Relaxed structures from a DFT study of these cases:
- N on Si's site with added H near the interface of pseudomorphic Si0.75Ge0.25 on Si(001)
- N on Si's site near the interface of pseudomorphic Si0.75Ge0.25 on Si(001)

They can include metastable forms and reference structures, such as a clean host or a free molecule. Learned potentials proposed many of the starting structures, and made any amorphous part.

A periodic cell (Ge30HNSi209, charge -1, net moment 1 μB), relaxed in r2SCAN:
241
Lattice="12.174 0 0 0 12.174 0 0 0 32.9198" pbc="T T T"
Si 7.917 0.591 0.695
Si 11.564 1.845 0.698
Si 3.04 3.023 0.716
Si 6.682 4.278 0.695
Ge 10.345 5.466 0.721
Si 1.831 6.676 0.713
Si 5.473 7.917 0.711
Ge 9.123 9.127 0.719
Ge 0.631 10.301 0.697
Si 4.272 11.556 0.722
Ge 0.015 0.015 2.097
Si 3.661 1.204 2.09
Ge 7.311 2.433 2.093
Si 10.967 3.619 2.114
Si 2.408 4.838 2.067
Si 6.109 6.097 2.062
Si 9.753 7.299 2.127
Si 1.233 8.469 2.115
Si 4.863 9.727 2.095
Si 8.476 10.968 2.098
Ge 4.253 5.477 3.444
Si 7.917 6.691 3.447
Si 1.868 0.592 3.478
Si 5.474 1.778 3.473
Si 9.165 3.01 3.491
Si 0.605 4.256 3.465
Si 11.585 7.877 3.485
Si 3.047 9.116 3.473
Si 6.679 10.333 3.475
Ge 10.312 11.55 3.51
Si 3.617 7.295 4.848
Si 7.306 8.492 4.806
Si 10.981 9.689 4.843
Si 2.475 10.951 4.834
Si 9.722 1.221 4.912
Ge 1.212 2.416 4.879
Ge 4.873 3.606 4.887
Ge 8.537 4.859 4.868
Si 0.006 6.054 4.863
Si 6.093 12.155 4.855
Si 7.892 0.605 6.247
Si 1.828 6.648 6.228
Ge 5.487 7.852 6.214
Ge 9.151 9.046 6.223
Ge 0.635 10.337 6.234
Si 4.268 11.586 6.218
Si 11.541 1.804 6.286
Si 3.036 3.022 6.295
Si 6.712 4.226 6.276
Si 10.39 5.441 6.269
Si 0.017 0.001 7.647
Si 3.662 1.198 7.634
Si 7.309 2.411 7.636
Si 2.437 4.848 7.637
Si 6.087 6.023 7.641
Si 1.215 8.455 7.587
Ge 4.887 9.747 7.612
Ge 8.541 10.93 7.639
Si 10.965 3.628 7.66
Si 9.74 7.217 7.652
Si 1.843 0.604 9.01
Si 5.483 1.821 8.997
Si 9.131 3.003 9.015
Si 0.628 4.236 9.023
Si 4.27 5.407 9.005
Si 7.911 6.613 8.996
Ge 11.587 7.871 9.039
Ge 3.009 9.088 9.002
Si 6.71 10.292 9.028
Si 10.399 11.534 9.02
Si 9.758 1.17 10.354
Si 1.271 2.432 10.391
Si 4.875 3.612 10.406
Si 8.484 4.814 10.382
Si 0.069 6.03 10.438
Ge 3.666 7.223 10.431
Ge 7.299 8.434 10.43
Si 10.966 9.728 10.424
Si 2.377 10.93 10.36
Ge 6.127 12.153 10.375
Ge 10.329 5.481 11.746
Ge 4.221 11.505 11.73
Si 7.983 0.576 11.754
Ge 11.594 1.774 11.756
Si 3.07 3.009 11.801
Si 6.693 4.203 11.791
Si 9.145 9.126 11.785
Si 0.62 10.315 11.784
Si 1.869 6.612 11.87
Si 5.477 7.772 11.871
Si 3.668 1.159 13.118
Si 7.33 2.36 13.095
Si 9.702 7.31 13.146
Si 1.25 8.494 13.142
Si 8.545 10.942 13.148
Ge 10.941 3.635 13.19
Ge 4.891 9.669 13.184
Si 0.035 12.125 13.177
Si 2.524 4.794 13.272
Si 6.061 5.943 13.28
Si 1.876 0.577 14.505
Ge 5.503 1.767 14.46
Si 9.056 3.046 14.525
Si 0.631 4.254 14.527
Si 7.905 6.681 14.53
Ge 11.547 7.94 14.516
Si 6.749 10.316 14.539
Si 10.363 11.555 14.513
Si 3.027 9.096 14.556
Si 4.286 5.38 14.819
H 5.004 3.272 15.637
Ge 9.764 1.238 15.903
Ge 1.37 2.473 15.905
Si 8.361 4.836 15.894
Ge 12.129 6.056 15.934
Si 7.307 8.499 15.9
Si 10.944 9.776 15.921
Si 2.45 10.95 15.904
Si 6.118 12.134 15.851
Si 3.624 7.315 15.97
N 4.719 4.121 16.27
Si 3.247 3.297 17.236
Si 6.408 4.355 17.222
Si 4.285 11.614 17.235
Si 7.878 0.625 17.261
Si 11.634 1.877 17.289
Si 10.216 5.452 17.279
Si 1.79 6.749 17.326
Si 5.459 7.986 17.286
Si 9.113 9.152 17.268
Si 0.605 10.392 17.266
Si 3.72 1.337 18.54
Si 7.196 2.497 18.544
Si 0.009 0.041 18.634
Si 10.931 3.675 18.633
Si 9.712 7.323 18.628
Si 4.858 9.812 18.641
Si 8.505 10.989 18.631
Si 2.433 4.952 18.675
Si 6.029 6.165 18.658
Si 1.192 8.583 18.654
Si 1.863 0.699 19.927
Si 9.061 3.079 19.933
Si 5.476 1.856 20.005
Si 0.588 4.291 19.99
Si 4.241 5.546 20.048
Si 7.893 6.724 19.995
Si 11.54 7.941 19.993
Si 3.036 9.182 19.998
Si 6.69 10.382 20.005
Si 10.341 11.599 19.982
Si 9.697 1.256 21.32
Si 1.21 2.469 21.342
Si 8.503 4.89 21.341
Si 2.443 11.034 21.324
Si 6.084 0.031 21.365
Si 4.859 3.687 21.363
Si 12.167 6.122 21.354
Si 3.634 7.371 21.39
Si 7.287 8.55 21.361
Si 10.939 9.774 21.35
Si 7.907 0.636 22.72
Si 11.54 1.858 22.685
Si 3.029 3.077 22.717
Si 6.688 4.287 22.721
Si 10.335 5.498 22.703
Si 1.808 6.735 22.729
Si 5.471 7.951 22.737
Si 9.12 9.157 22.718
Si 0.607 10.398 22.687
Si 4.254 11.602 22.719
Si 12.154 0.035 24.06
Si 3.64 1.25 24.079
Si 7.297 2.459 24.082
Si 10.948 3.675 24.068
Si 2.424 4.901 24.081
Si 6.08 6.112 24.084
Si 9.73 7.325 24.072
Si 1.206 8.571 24.07
Si 4.86 9.777 24.087
Si 8.513 10.982 24.081
Si 1.809 0.634 25.431
Si 5.471 1.847 25.442
Si 9.127 3.062 25.439
Si 0.599 4.282 25.437
Si 4.253 5.499 25.443
Si 7.91 6.714 25.442
Si 11.557 7.941 25.433
Si 3.033 9.158 25.441
Si 6.689 10.373 25.447
Si 10.342 11.587 25.439
Si 6.078 0.021 26.808
Si 9.734 1.236 26.806
Si 1.209 2.456 26.802
Si 4.863 3.67 26.804
Si 8.516 4.883 26.804
Si 12.167 6.109 26.798
Si 3.643 7.326 26.8
Si 7.3 8.539 26.802
Si 10.948 9.759 26.803
Si 2.423 10.982 26.799
Si 7.907 0.622 28.167
Si 11.563 1.841 28.168
Si 3.04 3.056 28.165
Si 6.69 4.269 28.167
Si 10.344 5.488 28.163
Si 1.822 6.709 28.163
Si 5.474 7.922 28.16
Si 9.126 9.145 28.167
Si 0.605 10.361 28.164
Si 4.251 11.58 28.166
Si 0 0.01 29.528
Si 3.648 1.23 29.533
Si 7.296 2.442 29.533
Si 10.954 3.663 29.535
Si 2.432 4.881 29.526
Si 6.076 6.093 29.526
Si 9.731 7.31 29.524
Si 1.217 8.533 29.527
Si 4.867 9.745 29.52
Si 8.517 10.969 29.531
Si 1.826 0.61 30.896
Si 5.474 1.829 30.902
Si 9.125 3.043 30.894
Si 0.615 4.266 30.893
Si 4.255 5.481 30.898
Si 7.902 6.699 30.884
Si 11.562 7.91 30.88
Si 3.052 9.127 30.89
Si 6.689 10.352 30.889
Si 10.35 11.575 30.888
Si 8.495 4.866 32.242
Si 0.018 6.095 32.249
Si 7.275 8.515 32.244
Si 10.953 9.735 32.225
Si 2.472 10.959 32.245
Si 9.741 1.217 32.262
Si 1.218 2.436 32.259
Si 4.856 3.652 32.267
Si 3.649 7.303 32.269
Si 6.086 12.171 32.263

A periodic cell (Ge30HNSi209, charge -2), relaxed in r2SCAN:
241
Lattice="12.174 0 0 0 12.174 0 0 0 32.9198" pbc="T T T"
Si 7.919 0.589 0.694
Si 11.565 1.843 0.697
Si 3.042 3.021 0.715
Si 6.683 4.276 0.694
Ge 10.347 5.464 0.721
Si 1.832 6.674 0.713
Si 5.474 7.915 0.711
Ge 9.124 9.125 0.719
Ge 0.632 10.298 0.697
Si 4.273 11.555 0.722
Ge 0.016 0.013 2.096
Si 3.662 1.202 2.089
Ge 7.313 2.431 2.091
Si 10.969 3.617 2.114
Si 2.409 4.836 2.065
Si 6.11 6.095 2.061
Si 9.753 7.297 2.128
Si 1.234 8.466 2.115
Si 4.863 9.725 2.095
Si 8.477 10.966 2.098
Ge 4.254 5.475 3.443
Si 7.917 6.689 3.446
Si 1.869 0.591 3.477
Si 5.475 1.777 3.472
Si 9.167 3.009 3.491
Si 0.606 4.254 3.464
Si 11.586 7.875 3.486
Si 3.048 9.115 3.473
Si 6.68 10.331 3.474
Ge 10.313 11.548 3.51
Si 3.617 7.293 4.848
Si 7.307 8.491 4.805
Si 10.982 9.687 4.843
Si 2.476 10.95 4.834
Si 9.724 1.219 4.91
Ge 1.213 2.414 4.878
Ge 4.874 3.604 4.886
Ge 8.538 4.858 4.868
Si 0.006 6.051 4.862
Si 6.094 12.154 4.854
Si 7.894 0.603 6.246
Si 1.828 6.646 6.228
Ge 5.489 7.85 6.214
Ge 9.151 9.045 6.223
Ge 0.636 10.336 6.235
Si 4.269 11.585 6.218
Si 11.541 1.804 6.285
Si 3.037 3.021 6.295
Si 6.713 4.225 6.276
Si 10.39 5.44 6.27
Si 0.017 0 7.648
Si 3.663 1.197 7.634
Si 7.31 2.409 7.635
Si 2.437 4.846 7.637
Si 6.087 6.021 7.641
Si 1.215 8.453 7.586
Ge 4.887 9.745 7.611
Ge 8.542 10.929 7.64
Si 10.966 3.627 7.66
Si 9.738 7.216 7.652
Si 1.844 0.603 9.01
Si 5.485 1.82 8.996
Si 9.131 3.002 9.014
Si 0.629 4.234 9.023
Si 4.271 5.405 9.005
Si 7.911 6.612 8.996
Ge 11.586 7.87 9.037
Ge 3.01 9.086 9.001
Si 6.71 10.291 9.027
Si 10.399 11.534 9.022
Si 9.758 1.17 10.355
Si 1.273 2.431 10.391
Si 4.876 3.61 10.405
Si 8.484 4.812 10.382
Si 0.068 6.03 10.435
Ge 3.667 7.221 10.432
Ge 7.298 8.432 10.43
Si 10.966 9.726 10.424
Si 2.377 10.927 10.359
Ge 6.128 12.152 10.374
Ge 10.33 5.48 11.746
Ge 4.221 11.504 11.729
Si 7.982 0.576 11.757
Ge 11.595 1.774 11.756
Si 3.072 3.009 11.801
Si 6.694 4.201 11.793
Si 9.145 9.124 11.785
Si 0.62 10.313 11.784
Si 1.867 6.61 11.867
Si 5.478 7.77 11.873
Si 3.668 1.157 13.116
Si 7.326 2.358 13.099
Si 9.701 7.308 13.147
Si 1.251 8.492 13.141
Si 8.546 10.939 13.148
Ge 10.941 3.634 13.191
Ge 4.892 9.668 13.184
Si 0.036 12.123 13.176
Si 2.525 4.795 13.27
Si 6.06 5.942 13.281
Si 1.877 0.576 14.504
Ge 5.498 1.766 14.467
Si 9.056 3.045 14.525
Si 0.634 4.252 14.525
Si 7.906 6.677 14.53
Ge 11.549 7.938 14.516
Si 6.752 10.312 14.539
Si 10.364 11.553 14.512
Si 3.028 9.095 14.556
Si 4.284 5.379 14.817
H 5.006 3.273 15.639
Ge 9.765 1.236 15.902
Ge 1.374 2.471 15.905
Si 8.362 4.834 15.896
Ge 12.131 6.053 15.934
Si 7.308 8.495 15.899
Si 10.944 9.773 15.921
Si 2.45 10.948 15.903
Si 6.121 12.129 15.851
Si 3.624 7.314 15.969
N 4.722 4.124 16.27
Si 3.252 3.296 17.234
Si 6.412 4.352 17.225
Si 4.287 11.611 17.234
Si 7.88 0.623 17.261
Si 11.636 1.877 17.288
Si 10.216 5.451 17.278
Si 1.793 6.747 17.325
Si 5.459 7.983 17.286
Si 9.114 9.15 17.268
Si 0.607 10.39 17.266
Si 3.721 1.336 18.536
Si 7.201 2.496 18.544
Si 0.011 0.039 18.633
Si 10.931 3.673 18.633
Si 9.712 7.321 18.628
Si 4.858 9.809 18.641
Si 8.507 10.986 18.631
Si 2.436 4.949 18.673
Si 6.032 6.163 18.657
Si 1.194 8.581 18.652
Si 1.865 0.698 19.925
Si 9.064 3.074 19.935
Si 5.479 1.854 20.003
Si 0.59 4.288 19.988
Si 4.243 5.544 20.047
Si 7.894 6.722 19.994
Si 11.542 7.939 19.992
Si 3.037 9.18 19.998
Si 6.692 10.38 20.004
Si 10.343 11.597 19.982
Si 9.701 1.253 21.322
Si 1.212 2.466 21.341
Si 8.504 4.887 21.34
Si 10.941 9.771 21.35
Si 2.444 11.031 21.324
Si 6.086 0.029 21.364
Si 4.861 3.684 21.361
Si 12.169 6.119 21.352
Si 3.635 7.368 21.389
Si 7.288 8.548 21.362
Si 7.91 0.633 22.719
Si 11.543 1.854 22.686
Si 3.031 3.074 22.716
Si 6.689 4.284 22.72
Si 10.337 5.495 22.702
Si 1.81 6.732 22.728
Si 5.473 7.948 22.737
Si 9.122 9.155 22.718
Si 0.61 10.396 22.686
Si 4.256 11.6 22.718
Si 12.157 0.031 24.061
Si 3.642 1.247 24.078
Si 7.299 2.456 24.081
Si 10.949 3.672 24.068
Si 2.425 4.898 24.08
Si 6.081 6.109 24.084
Si 9.732 7.322 24.071
Si 1.207 8.568 24.069
Si 4.861 9.774 24.086
Si 8.514 10.979 24.08
Si 1.812 0.631 25.431
Si 5.473 1.844 25.441
Si 9.128 3.059 25.439
Si 0.6 4.279 25.437
Si 4.255 5.496 25.442
Si 7.912 6.711 25.441
Si 11.559 7.938 25.433
Si 3.035 9.155 25.44
Si 6.691 10.371 25.446
Si 10.344 11.584 25.438
Si 6.08 0.018 26.808
Si 9.735 1.232 26.804
Si 1.211 2.453 26.801
Si 4.865 3.667 26.803
Si 8.518 4.88 26.803
Si 12.169 6.106 26.797
Si 3.645 7.323 26.799
Si 7.302 8.536 26.801
Si 10.95 9.756 26.802
Si 2.425 10.979 26.799
Si 7.909 0.619 28.167
Si 11.564 1.838 28.167
Si 3.042 3.053 28.164
Si 6.692 4.266 28.166
Si 10.346 5.485 28.162
Si 1.824 6.707 28.162
Si 5.476 7.919 28.159
Si 9.127 9.142 28.166
Si 0.606 10.358 28.163
Si 4.253 11.577 28.166
Si 0.001 0.008 29.527
Si 3.649 1.227 29.532
Si 7.298 2.439 29.532
Si 10.955 3.66 29.534
Si 2.434 4.879 29.525
Si 6.077 6.09 29.526
Si 9.732 7.307 29.523
Si 1.218 8.531 29.527
Si 4.868 9.743 29.52
Si 8.518 10.966 29.531
Si 1.828 0.608 30.895
Si 5.475 1.826 30.902
Si 9.126 3.041 30.893
Si 0.617 4.263 30.892
Si 4.256 5.479 30.898
Si 7.904 6.696 30.884
Si 11.563 7.907 30.879
Si 3.053 9.124 30.889
Si 6.69 10.35 30.888
Si 10.351 11.573 30.887
Si 8.496 4.864 32.241
Si 0.019 6.092 32.248
Si 7.276 8.513 32.243
Si 10.954 9.732 32.223
Si 2.474 10.956 32.244
Si 9.742 1.215 32.261
Si 1.22 2.433 32.258
Si 4.857 3.649 32.266
Si 3.65 7.3 32.269
Si 6.087 12.168 32.262

A periodic cell (Ge30HNSi209, charge -2), relaxed in r2SCAN:
241
Lattice="12.174 0 0 0 12.174 0 0 0 32.9198" pbc="T T T"
Si 7.914 0.601 0.69
Si 11.562 1.855 0.692
Si 3.039 3.033 0.713
Si 6.679 4.288 0.692
Ge 10.345 5.477 0.715
Si 1.83 6.685 0.711
Si 5.471 7.926 0.708
Ge 9.12 9.136 0.715
Ge 0.629 10.31 0.693
Si 4.268 11.567 0.717
Ge 0.012 0.028 2.088
Si 3.659 1.217 2.083
Ge 7.308 2.445 2.085
Si 10.968 3.634 2.105
Si 2.407 4.851 2.063
Si 6.103 6.109 2.058
Si 9.749 7.31 2.12
Si 1.23 8.48 2.109
Si 4.857 9.739 2.086
Si 8.471 10.98 2.089
Ge 4.247 5.497 3.442
Si 7.909 6.712 3.437
Si 1.863 0.612 3.467
Si 5.469 1.8 3.464
Si 9.162 3.036 3.475
Si 0.602 4.273 3.458
Si 11.579 7.896 3.474
Si 3.042 9.134 3.465
Si 6.668 10.356 3.461
Ge 10.306 11.571 3.495
Si 6.088 0.006 4.843
Si 0 6.075 4.849
Si 3.609 7.319 4.845
Si 7.291 8.519 4.787
Si 10.973 9.711 4.825
Si 2.469 10.973 4.819
Si 9.721 1.249 4.887
Ge 1.209 2.435 4.87
Ge 4.868 3.627 4.882
Ge 8.528 4.881 4.856
Si 7.893 0.648 6.22
Si 1.814 6.677 6.221
Ge 5.48 7.885 6.205
Ge 9.131 9.087 6.194
Ge 0.624 10.363 6.214
Si 4.258 11.617 6.2
Si 11.533 1.825 6.268
Si 3.029 3.049 6.288
Si 6.705 4.256 6.268
Si 10.38 5.47 6.25
Si 0.007 0.021 7.632
Si 3.654 1.223 7.623
Si 7.303 2.44 7.623
Si 10.955 3.653 7.634
Si 2.425 4.878 7.626
Si 6.079 6.056 7.63
Si 9.713 7.259 7.61
Si 1.2 8.49 7.574
Ge 4.879 9.786 7.594
Ge 8.546 10.985 7.606
Si 1.827 0.629 8.991
Si 5.476 1.852 8.982
Si 9.129 3.033 8.996
Si 0.605 4.269 9
Si 4.258 5.448 8.991
Si 7.908 6.656 8.976
Ge 11.54 7.926 8.997
Ge 2.999 9.131 8.982
Si 6.715 10.364 8.982
Si 10.391 11.568 9.014
Si 9.749 1.203 10.349
Ge 6.115 0.017 10.371
Si 1.245 2.457 10.361
Si 4.864 3.646 10.381
Si 8.488 4.846 10.356
Si 0.008 6.087 10.37
Ge 3.656 7.275 10.408
Ge 7.313 8.521 10.364
Si 10.951 9.764 10.428
Si 2.369 10.967 10.355
Si 6.692 4.252 11.744
Ge 10.323 5.503 11.745
Ge 4.207 11.554 11.737
Si 7.972 0.615 11.754
Ge 11.581 1.807 11.756
Si 3.038 3.055 11.751
Si 1.789 6.678 11.768
Si 5.509 7.878 11.781
Si 9.129 9.152 11.792
Si 0.613 10.351 11.785
Si 3.648 1.225 13.1
Si 7.321 2.417 13.077
Si 2.455 4.893 13.117
Si 6.054 6.057 13.128
Si 1.24 8.518 13.13
Ge 10.949 3.661 13.212
Si 9.671 7.317 13.157
Ge 4.88 9.707 13.178
Si 8.528 10.975 13.156
Si 0.034 12.16 13.182
Ge 5.464 1.917 14.443
Si 1.88 0.613 14.513
Si 9.046 3.067 14.534
Si 0.679 4.268 14.518
Si 4.27 5.401 14.471
Si 7.854 6.667 14.522
Ge 11.54 7.938 14.509
Si 10.363 11.569 14.516
Si 3.029 9.086 14.563
Si 6.721 10.375 14.559
Si 6.093 0.053 15.859
Ge 9.779 1.254 15.914
Ge 1.462 2.511 15.945
H 4.982 3.35 15.895
Si 8.282 4.81 15.935
Ge 12.122 6.044 15.933
Si 3.65 7.219 15.855
Si 7.288 8.511 15.886
Si 10.944 9.775 15.917
Si 2.453 10.957 15.886
N 4.861 3.729 16.861
Si 5.447 7.902 17.248
Si 4.286 11.585 17.247
Si 7.897 0.619 17.279
Si 11.682 1.878 17.283
Si 10.194 5.423 17.27
Si 1.837 6.689 17.284
Si 9.111 9.128 17.26
Si 0.62 10.37 17.258
Si 6.449 4.216 17.44
Si 3.31 3.162 17.463
Si 0.016 0.016 18.635
Si 10.947 3.656 18.642
Si 9.72 7.298 18.625
Si 1.225 8.532 18.62
Si 4.865 9.745 18.608
Si 8.508 10.959 18.628
Si 3.678 1.197 18.68
Si 7.307 2.419 18.685
Si 2.432 4.92 18.717
Si 6.062 6.14 18.699
Si 1.83 0.609 20.015
Si 9.142 3.03 20.02
Si 0.588 4.275 20.019
Si 7.917 6.712 20.023
Si 11.564 7.91 19.976
Si 3.045 9.146 19.993
Si 6.688 10.342 19.993
Si 10.348 11.569 19.983
Si 5.494 1.796 20.052
Si 4.253 5.526 20.071
Si 10.956 9.739 21.344
Si 9.745 1.204 21.373
Si 1.213 2.439 21.366
Si 4.871 3.655 21.378
Si 8.525 4.869 21.366
Si 12.166 6.104 21.371
Si 3.643 7.347 21.404
Si 7.303 8.534 21.377
Si 2.434 10.957 21.373
Si 6.096 12.149 21.395
Si 7.923 0.597 22.74
Si 11.568 1.822 22.731
Si 3.039 3.05 22.729
Si 6.7 4.261 22.731
Si 10.344 5.485 22.73
Si 1.814 6.712 22.74
Si 5.481 7.932 22.747
Si 9.136 9.14 22.725
Si 0.603 10.344 22.721
Si 4.259 11.558 22.741
Si 3.65 1.22 24.088
Si 7.309 2.432 24.088
Si 10.956 3.654 24.088
Si 2.429 4.877 24.088
Si 6.088 6.09 24.09
Si 9.736 7.311 24.09
Si 1.206 8.531 24.101
Si 4.869 9.746 24.11
Si 8.532 10.955 24.103
Si 0.002 12.171 24.09
Si 5.479 1.827 25.446
Si 4.259 5.481 25.447
Si 1.827 0.609 25.451
Si 9.132 3.044 25.451
Si 0.607 4.264 25.451
Si 7.913 6.699 25.452
Si 11.558 7.917 25.459
Si 3.039 9.133 25.459
Si 6.7 10.352 25.461
Si 10.355 11.567 25.461
Si 6.087 0.005 26.815
Si 9.742 1.221 26.816
Si 1.217 2.437 26.81
Si 4.869 3.652 26.806
Si 8.52 4.868 26.81
Si 12.17 6.087 26.814
Si 3.649 7.304 26.811
Si 7.306 8.522 26.815
Si 10.957 9.741 26.821
Si 2.435 10.961 26.815
Si 7.912 0.612 28.174
Si 11.568 1.831 28.176
Si 3.046 3.045 28.169
Si 6.692 4.26 28.17
Si 10.344 5.475 28.172
Si 1.825 6.697 28.171
Si 5.478 7.91 28.168
Si 9.129 9.133 28.177
Si 0.612 10.35 28.175
Si 4.261 11.569 28.175
Si 0.004 0.004 29.534
Si 3.652 1.223 29.536
Si 7.299 2.435 29.535
Si 10.956 3.655 29.542
Si 2.436 4.872 29.53
Si 6.079 6.084 29.53
Si 9.734 7.301 29.53
Si 1.222 8.525 29.534
Si 4.872 9.736 29.526
Si 8.52 10.962 29.537
Si 1.828 0.612 30.897
Si 5.474 1.829 30.903
Si 9.123 3.042 30.895
Si 0.616 4.265 30.894
Si 4.255 5.48 30.899
Si 7.903 6.697 30.886
Si 11.564 7.909 30.882
Si 3.054 9.126 30.893
Si 6.691 10.351 30.892
Si 10.351 11.574 30.89
Si 8.495 4.868 32.242
Si 0.02 6.097 32.246
Si 7.276 8.515 32.243
Si 10.953 9.736 32.224
Si 2.472 10.961 32.243
Si 9.74 1.219 32.26
Si 1.22 2.439 32.257
Si 4.856 3.654 32.265
Si 3.65 7.304 32.269
Si 6.085 12.173 32.261
